First-principles data

According to HSE06+D3(BJ), near-interface V_O, amorphous HfO2 on 1L MoS2 (at a depth of 1.1 Å in amorphous HfO2 from interface 1) (remark: one site in one model; shallow levels aren't counted; the defect moves or rebonds away from this site; a lower structure may be missing) has a stable net charge for a Fermi energy anywhere between the band edges of the MoS2 monolayer of 2 e.